According to HSE, the point defect C_i in m-hafnium dioxide (most stable configuration of each charge state) (remark: not checked against measurements) has a defect relaxation volume in charge state +1 at EF = E_VBM of 3.5 Å³ and a relaxation volume for q = +1, EF at the CBM of 3.6 Å³.

At the transition-state theory on optB88-vdW//r2SCAN+rVV10 level, the reaction MoCl5 → MoCl4* + Cl* at a full inhibitor layer of trichloro(propyl)silane (bound by Si(nPr)Cl3 → SiC3H7Cl2* + Cl*; 1.7 per nm²), less one molecule per cell, on bare TiN(100) (1.78 nm² cell, gas at 10 Pa) (remark: not checked against measurements; an unconfirmed saddle; its electronic state is in doubt; with estimated vibrations) shows an Arrhenius activation energy Ea with the adsorbed state as initial state, T = 400 °C of 0.97 eV, a log10 of the rate constant from the adsorbed state in s⁻¹ at 400 °C of 6.0, a log10 of the back-reaction rate constant in s⁻¹ at 400 °C of 6.1 and a log10 of the forward rate per site in s⁻¹ at 400 °C, ignoring the reverse reaction of 4.1.

At the PBEsol on r2SCAN geometries level, Zn migration by the vacancy mechanism in MoSi2 (I4/mmm) (on Si's site, paired with a vacancy of Si) (remark: not checked against measurements; may not be converged with the cell's size) shows an impurity–vacancy binding energy (positive if attractive) of -0.40 eV.

According to HSE, a V_Si-H_i pair in diamond cubic elemental silicon (charge 0, spin 1/2, about Cs symmetry, nucleus: Si with 4 Si at 2.36 Å, 3.8 Å from the atom with the most spin) (remark: the isotropic part lacks core polarization) has a smallest-magnitude principal value of the ²⁹Si hyperfine tensor of -22.2 MHz, an intermediate-magnitude principal value of the ²⁹Si hyperfine tensor of -23.2 MHz and a ²⁹Si principal hyperfine coupling constant of largest magnitude of -37.1 MHz.

At the transition-state theory on optB88-vdW//r2SCAN+rVV10 level, the reaction [CHO2]* + Mo(CO)6 → [CHO2]Mo(CO)5* + CO at a full inhibitor layer of HCOOH (bound by HCOOH + NH2* → CHO2* + NH3; 4.3 per nm²) on a-Si3N4 with an areal density of 4.3 per nm² for NH2 and 4.3 per nm² for NH (1.16 nm² supercell, gas pressure 10 Pa) (remark: not checked against measurements; an unconfirmed saddle; its edge-sharing tetrahedra may be unusually reactive; one patch of a glass that a learned potential made; the separated products may be too high; the slab has a lower form; with estimated vibrations) shows a log10 of the net rate per site in s⁻¹ at 150 °C, for this reaction in the absence of competing ones of -8.2, a log10 of the net rate per site in s⁻¹ at 250 °C, for this reaction in the absence of competing ones of -6.6 and a log10 of the net rate per site in s⁻¹ at 350 °C, for this reaction in the absence of competing ones of -5.4.

According to harmonic transition-state theory on rev-vdW-DF2, SiIOC(CH3)(CHC(CH3)(O))(a) → SiOC(CH3)(CHC(CH3)(O))(a) + I(a) on NiSi (111) with Ni/Si termination (remark: this method missed its lab check on barriers) has a log10 k_fwd (s⁻¹) at 200 °C of 8.4, a log10 k_fwd (s⁻¹) at 300 °C of 9.2 and a log10 k_fwd (s⁻¹) at 400 °C of 9.7.

At the r2SCAN ΔSCF level, a F_O-F_i pair in bixbyite indium sesquioxide (charge 0, atom: In with 5 O at 2.14 to 2.25 Å and 2 F at 2.17 to 2.20 Å, 2.2 Å from the defect) (remark: such values missed their lab check, which had only other elements) shows an In 3d BE shift referenced to the same crystallographic site in the pristine host of 0.14 eV, an In 3d core-level binding energy shift relative to the average over In sites in the perfect crystal of 0.15 eV, an initial-state In 3d binding-energy shift with respect to the corresponding site in the pristine crystal of 0.04 eV and a final-state relaxation contribution to the In 3d BE shift from the perfect-lattice value at the same site of 0.10 eV.

At the HISS level, the point defect Cu_Si in 4H-carborundum (Si(h) site, total magnetization 2 μ_B (q = -1) and 1 μ_B (q = -2)) (remark: such values missed their lab check) shows a vertical PL energy, conduction band electron captured by the defect at q = -1 of 1.29 eV, a vertical optical transition energy for electron ionization at q = -2 of 1.90 eV, a vertical transition energy for radiative hole capture, initial charge state -2 of 1.78 eV and an optical ionization energy (vertical) for hole detrapping from charge -1 of 2.39 eV.